a-HfO2 slab with 6.7 surface OH per nm², reaction Hf(NMe2)4 → HfC8H24N4(H)* (in which the surface's O-H bond parts, with what it took from the surface in brackets; Hf(NMe2)4 = tetrakis(dimethylamido)hafnium) at a full inhibitor layer of trichloro(propyl)silane (bound by Si(nPr)Cl3 + H* → SiC3H7Cl2* + HCl; 2.5 per nm²), less one molecule per cell,, supercell area of 1.19 nm² by r²SCAN+rVV10 (remark: one patch of a glass that a learned potential made) => reacting N-H distance at the transition state 1.32 Å, reacting O-H distance at the transition state 1.20 Å